DFT results

Calculations on gaseous VCp(OH) (name: (cyclopentadienyl)(hydroxo)vanadium) with ωB97X-D3(BJ) yield a distance from the vanadium centre to a ligand carbon atom of 2.273 angstrom, a V–O distance of 1.806 angstrom and a Cnt–V–O angle (Cnt = cyclopentadienyl centroid) of 180 deg.